Computed values

r2SCAN gives TiYTa2O8 (C2) a largest local spin magnetic moment μ_spin of 0.764 μB.